gas-phase ion-pair formation e⁻ + SeMe(NEt2) → Se(NEt2)⁺ + CH3⁻ + e⁻ / ωB97M-V//ωB97X-D3(BJ) (remark: not checked against measurements) / thermodynamic threshold energy at 0 K 9.67 eV
SiO2 on the polar faces of GaN, N atom (bonded to 1 Ge at 1.89 Å and 3 Ga at 1.91 to 1.98 Å; bonded to the added Ge; 1.6 Å into the GaN from the interface at the Ga face (0001) of GaN) at a Ga dangling bond (backed by three N) with Ge in place of the Ga (charge +1; spin moment 1 μB; 0.7 Å into the GaN from the interface at the Ga face (0001) of GaN) in a stack / HSE06 (remark: one small model of the interface) / nitrogen partial atomic charge (IAO scheme, ground state) -0.87 e
molybdenite (MoS2) in P63/mmc, no. 194, S vacancy defect, net spin moment: 0 μB for charge 0, 1 μB for charge -1 / HISS + one-dimensional multiphonon theory with HSE06 coupling (remark: may be a broken-symmetry spin state; other routes probably dominate; such values missed their lab check badly, and real capture can be far faster) / hole trapping cross-section at 300 K, direct multiphonon mechanism, trap charge -1 before capture 1.8e-17 cm²
monoclinic ZrO2, complex of an Al-for-Zr substitution and a Ge-for-Zr substitution, charge 0, spin 1/2, about C1 symmetry, nucleus: O with 1 Ge at 1.80 Å and 2 Zr at 2.26 to 2.32 Å, 2.45 Å from the atom with the most spin / r2SCAN on HSE06 geometries (remark: a lower, rearranged state exists) / ¹⁷O nuclear quadrupole coupling e²Qq/h -5.88 MHz / spin density integrated over the atom's Voronoi cell 0.137 electrons
initially clean Pd(111) after adsorption of 1.3 F atoms per nm², A = 0.79 nm² per surface cell / r2SCAN+rVV10 (remark: from a provisional projection; its electronic state is in doubt; r2SCAN+rVV10's magnetism here may be an artefact) / initial mean ICOHP of intact Pd–Pd backbonds, surface Pd later bonded to 1 added F -0.91 eV / avg. ICOHP (Pd–Pd back bonds, intact), after modification, surface Pd bound to 1 added F -0.84 eV
Ir(PF3)4 adsorbed on the Ir(111) surface precovered with 3.7 × 10^14 N atoms/cm², lateral cell area: 1.61 nm² / rev-vdW-DF2 (remark: this method missed its lab check on clean surfaces; an adsorbed state may be short-lived; it binds differently on the clean surface) / weakening of adsorption relative to the clean surface (positive if weaker) 0.46 eV
amorphous TiSi2O6, reaction Si-O + H2O → Si-OH + H-O of one molecule with one Si-O bond, at one 1.61 Å bond picked for a low transition state, with the attacked Si bonded to 4 O, and the leaving O to 1 Si and 2 Ti at angles of 111° and 138° to the bond / PBE0-D3(BJ) on r2SCAN+rVV10 geometries (remark: a learned potential made the glass; the attacked bond doesn't fully break) / calculated transition-state band gap at Γ 5.76 eV / calculated E_g (supercell, Γ, product state) 5.70 eV
the reaction CH3NH2* → CH3NH* + H* on Mo/Si-terminated tetragonal MoSi2(110) / r2SCAN+rVV10//rev-vdW-DF2 (remark: not checked against measurements) / ΔE of reaction with adsorbates at infinite separation 0.20 eV
InGaZnO4:Sn (R3m, 25% substitution on the Zn site, [Sn] = 3.1×10²¹ cm⁻³), ordered uncharged dopants of point symmetry m, crystal with separate gallium and zinc layers, r2SCAN-optimized lattice of the undoped material, spin-orbit effects ignored / LAK on r2SCAN geometries (remark: not checked against measurements; the host is distorted throughout the cell; another form is close in energy, and other methods may prefer it; one dopant per cell can't show mixed charge states) / number of free charge carriers in the host bands per impurity atom 0.00
amorphous Si2N2O with 1.7 NH2, 3.4 OH and 3.4 NH per nm², etch step (*NH)2(*O)Si(OH) + HF(g) → (*NH)2SiF(OH) + *OH (HF breaking the Si-O back bond), at the Si that starts bonded to O at 1.62, O at 1.66, N at 1.70 and N at 1.73 Å, whose 1.66 Å bond breaks, 1.18 nm² cell / r2SCAN+rVV10 (remark: one patch of a glass that a learned potential made; one site of one small amorphous model; the surface is metastable, as it has a lower form) / pre-reaction highest occupied energy level of the slab with respect to vacuum -5.58 eV / E_LUMO − E_vac of the slab before reaction -1.14 eV / change in outward dipole moment per cell from the initial surface to the transition state -0.08 e Å / Hirshfeld (stockholder) charge of the reacting oxygen atom in the activated complex -0.17 e
pristine Ru(0001), band of the umbrella of CH3 bonded to C (mixed with the antisymmetric deformation of CH3 bonded to C; 5 modes per cell) at the reacting site after the step Cu(acac)2 → Cu(acac)* + acac*, A_cell = 1.0 nm² / r2SCAN+rVV10 (remark: not checked against measurements; the product may have lower forms) / surface-normal component of the infrared intensity per cell 18 km/mol
ferroelectric orthorhombic HfO2, complex of a Si-for-Hf substitution and a Zr-for-Hf substitution, charge +1, spin 1/2, about C1 symmetry, nucleus: Hf with 7 O at 2.01 to 2.48 Å, 2.48 Å from the atom with the most spin / DD-PBE0 on HSE06 geometries (remark: the electron may be partly the host's own) / spin density integrated over the atom's Voronoi cell -0.004 electrons
clean MgO(100) surface, one impact of a neutral 15 eV Ar atom, normal impact, line of incidence missing the top O by 1.09 Å and the top Mg by 1.11 Å, substrate at 0 K, z measured downward from the highest host atom, z < 0 above / r2SCAN molecular dynamics (remark: the total energy wasn't well conserved; one trajectory, not a mean) / slab kinetic energy at 1.3 fs 0.00 eV / slab kinetic energy at 8.9 fs 0.00 eV / slab kinetic energy at 16.6 fs 0.00 eV / slab kinetic energy at 24.3 fs 0.06 eV / slab kinetic energy at 33.2 fs 1.65 eV / slab kinetic energy at 35.5 fs 2.87 eV
bilayer of H-WSeTe (Te-W-Se from the bottom) on H-WSeTe (Se-W-Te from the bottom) in AbA CbC stacking, stacking notation starts at the bottom, capitals mark anions / r2SCAN+rVV10 (remark: not checked against measurements) / relative stacking energy (AbA BaB set to zero) 42.91 meV per unit cell / spacing of the atomic planes bounding the van der Waals gap 3.853 angstrom / ω_shear (rigid layers) 5.9 cm⁻¹ / rigid-layer breathing mode frequency 20.5 cm⁻¹
bulk MgF2 crystal in P42/mnm, etch reaction MgF2(s) + PEt3(g) → MgF2(PEt3)(g) / RPBE//r2SCAN+rVV10 (remark: only r2SCAN+rVV10 has a lab check's verdict) / ΔE_overall per atom removed 2.11 eV
an O vacancy with added N near the interface of amorphous HfO2 on amorphous SiO2, 2.0 Å into the amorphous HfO2 from interface 1 / r2SCAN (remark: one site in one model; the defect moves or rebonds away from this site; a lower structure may be missing; not checked against measurements) / ΔE_pass relative to N2 molecules, E_F at mid-gap of a-HfO2 (negative = exothermic) -1.09 eV / E_reaction (passivation by NH3, −3/2 H2) at E_F = E_midgap of a-HfO2, negative for exothermic -0.10 eV
amorphous SiO2 with 4.1 OH per nm², band of the O-H stretch of hydrogen-bonded OH bonded to Si (the 2nd highest in wavenumber of 3 such; one mode per cell) at the reacting site after the step O-H* + SiMe3(NC4H8) → O-SiMe2(NC4H8)* + CH4, 1.5 nm² cell / r2SCAN+rVV10 (remark: such values missed their lab check in r2SCAN+rVV10; one small patch, and a learned potential made the glass; the product may have lower forms) / harmonic frequency ω 3343 cm⁻¹ / ν̃_harm with H replaced by ²H 2439 cm⁻¹
O in an interstitial site of the Σ3 (111)[1-10] symmetrical tilt boundary in CsCl-structured RuAl, area per solute atom of 0.62 nm² / RPBE (remark: not checked against measurements; the fracture surfaces are metastable; the host has moments that may be an artifact) / Δ(2γ_int) per solute atom in the Rice-Wang model, solute at its most stable site on either fracture surface (negative = embrittling) -1.92 eV
4H-SiC, complex of C on the Si site and an O-for-C substitution, 4H polytype, charge +1, spin 1/2, on the hexagonal site of C and the quasi-cubic site of Si, about Cs symmetry, nucleus: O with 3 Si at 1.83 Å, part of the defect, 2.79 Å from the atom with the most spin / r2SCAN on HSE06 geometries / ¹⁷O nuclear quadrupole coupling e²Qq/h 6.59 MHz / spin density integrated over the atom's Voronoi cell 0.018 electrons
MoO2I2* → MoO2I* + I* on Mo(321) precovered with 10.8 O/nm², lateral cell area: 1.11 nm² / optB88-vdW//rev-vdW-DF2 (remark: the same calculation in rev-vdW-DF2 missed its lab check on clean surfaces' barriers; the layer rearranges into a higher form than its reference, and a lower one may exist; it may split as it lands) / E_a from the adsorbed reactant 0.38 eV
gas-phase ligand exchange between NiCl2 and SiH2I2 to form NiClI and SiH2ClI / transition-state theory with Eckart tunneling on PW6B95-D3(BJ)//ωB97X-D3(BJ) (remark: not checked against measurements) / log₁₀ of the second-order rate constant (cm³ molecule⁻¹ s⁻¹) in the infinite-pressure limit at 100 °C -13.4 / log₁₀ of the second-order rate constant (cm³ molecule⁻¹ s⁻¹) in the infinite-pressure limit at 200 °C -13.5 / log₁₀ of the second-order rate constant (cm³ molecule⁻¹ s⁻¹) in the infinite-pressure limit at 300 °C -13.6 / log₁₀ of the second-order rate constant (cm³ molecule⁻¹ s⁻¹) in the infinite-pressure limit at 400 °C -13.6
Ho-doped antipolar orthorhombic Pbca HfO2 with 18.8% Ho on the cation sites and 4.69% charge-compensating O vacancies on the O sites, fully relaxed Hf26Ho6O61 supercell, one special quasi-random structure / LDA (remark: not checked against measurements; a more distorted form of the stress-free antipolar phase is lower) / smallest pseudocubic lattice constant 5.024 angstrom / b_pc (a_pc ≤ b_pc ≤ c_pc) 5.071 angstrom / pseudocubic long-axis length 5.193 angstrom
Ga-Zn-O in the amorphous phase (Ga:Zn at. ratio 1:5), Zn atom (with a share of the trapped electrons; neighbours O at 1.96, 1.97 and 2.04 Å; nearest metal Zn at 2.51 Å; 1.63 Å from the defect) at an O vacancy (charge 0; the missing O was bonded to 1 Ga and 3 Zn; nearest metals Zn at 1.5 Å, Zn at 1.6 Å, Zn at 1.6 Å, Ga at 2.6 Å and Zn at 3.2 Å) / LAK ΔSCF on r2SCAN geometries (remark: not checked against measurements; a learned potential made the glass) / Zn 2p core-level binding energy shift relative to the Zn average in the defect-free film -0.33 eV
zirconium substituting for molybdenum next to one hydrogen adatom in free-standing monolayer 2H-MoSe2 / rev-vdW-DF2 (remark: depends on the cell's size; the same atoms are lower as another defect; such values missed their lab check) / charge-state transition level (+/0) referenced to the VBM -0.23 eV / charge-state transition level (+/0) under the CBM 1.73 eV / charge-state transition energy E(+1/0) on the absolute vacuum scale -5.77 eV